compound	space group	system	theory	remark	VBM depth below vacuum [eV]	experiment
Ba2CaTeO6	Fm-3m	(110) surface, 5.9 Å film	GGA-PBEsol	-	5.1	-
MgLa2O4	Cmce	(110) surface, 12.5 Å film	GGA-PBEsol	-	4.7	-
PdN$_{2}$O$_{6}$	-	neutral oxygen monovacancy (site 1 of 3) in a sheet, 36-site supercell	SCAN	doubtful	7.4	-
silver chloride (AgCl)	P4$_{2}$/mnm	(100) surface plane, thickness t = 7.1 Å	HSE12	-	7.2	AgCl (Fm-3m): ionisation energy 7.55 eV (UPS)
Cs2CeI6(111) slab	Fm-3m	20.3 Å thick film	HSE	-	6.4	-
K$_{2}$CdSbH	P2$_{1}$/m	(100) surface plane, thickness t = 14.1 Å	HSE	-	2.2	-
RhTeBr	-	sulfur atom occupying a bromine lattice site in a sheet, 1 out of 12	HISS	doubtful	6.4	-
CsK$_{2}$AsO$_{4}$	I$\bar{4}$2m	(100) surface plane, thickness t = 15.9 Å	HSE	-	6.1	-
Cs$_{3}$K$_{2}$AuAs$_{2}$	-	(11$\bar{2}$0)-oriented slab, roughly 9 angstroms thick, using the ordered phase's crystallographic axes, outermost gold atoms replaced by copper	HSE	doubtful: this k-mesh is coarse for a metal	2.3	-
CaSb$_{2}$F$_{12}$	P$\bar{1}$	free-standing 2D crystal, 2-layer stack	r2SCAN+D3(BJ)	-	11.3	-
zirconium tetrafluoride (ZrF$_{4}$)	Ccce	free-standing 2D crystal, 3-layer stack	rVV10	-	10.0	-
HgZn3S3Se	R3m	(11-20) surface, 5.9 Å film	GGA-PBEsol	-	5.8	-
GdVO4	I41/a	(001) surface, 11.3 Å film	HSE	-	8.2	-
ordered Hg$_{0.5}$Zn$_{0.5}$S	-	(100)-oriented slab, roughly 10 angstroms thick, using the ordered phase's crystallographic axes, outermost sulfur atoms replaced by selenium	GGA-PBEsol	-	5.6	-
CaCO3	P-1	(001) surface, 12.5 Å film	r2SCAN+rVV10	-	6.3	-
Cs$_{2}$KIrH$_{6}$	Fm$\bar{3}$m	(110) surface plane, thickness t = 6.2 Å	HSE	-	3.8	-
ordered PtS$_{0.75}$Se$_{1.25}$	-	free-standing 2D crystal	GGA-PBEsol	doubtful	5.7	-
ordered Mg$_{0.25}$Zn$_{0.75}$Te	-	(11$\bar{2}$0)-oriented slab, ca. 11 Å thick	r²SCAN	-	5.6	-
SnPtS2Se2	Cm	sheet, 2 layers	DFT-LDA	doubtful	5.3	-
Al3As2Sb	P63mc	(10-10) surface, 10.7 Å film	r2SCAN+rVV10	-	5.0	-
AlGa$_{2}$N$_{3}$	Cmc2$_{1}$	(100) surface plane, thickness t = 9.5 Å	r²SCAN	-	6.1	-
LiGaSi$_{2}$O$_{6}$	C2/c	(001) surface plane, thickness t = 5.0 Å	HSE	-	7.3	-
ordered Sn$_{0.8}$Ge$_{0.2}$Te	I4	(100) surface plane, thickness t = 19.7 Å	r²SCAN	-	4.5	-
InSbSe$_{3}$	Cmc2$_{1}$	free-standing 2D crystal, 2-layer stack	r2SCAN+D3(BJ)	-	5.3	-
Fr$_{2}$RbSb	P6$_{3}$/mmc	(0001) surface plane, thickness t = 6.0 Å	mBEEF	-	2.1	-
Al$_{2}$SiSe	I$\bar{4}$2d	(110) surface plane, thickness t = 10.1 Å	GGA-PBEsol	-	5.1	-
calcium pyroniobate (Ca$_{2}$Nb$_{2}$O$_{7}$)	C2/m	(110) surface plane, thickness t = 5.5 Å	vdW-DF3-opt1	-	7.0	-
Ca$_{2}$MnI$_{6}$	P$\bar{3}$1m	free-standing 2D crystal, 2-layer stack	DFT-LDA	-	6.0	-
Rb$_{2}$PdO$_{2}$	Cmc2$_{1}$	(010) surface plane, thickness t = 5.6 Å	GGA-PBEsol	-	1.1	-
GeBi$_{2}$Se$_{4}$	R$\bar{3}$m	free-standing 2D crystal, 2-layer stack	HSE12	-	5.9	-
Gd2Ge2O7	C2/m	(110) surface, 11.1 Å film	GGA-PBEsol	-	6.2	-
Ge3Se2Te	P21/m	(010) surface, 10.1 Å film	DFT-LDA	-	4.8	-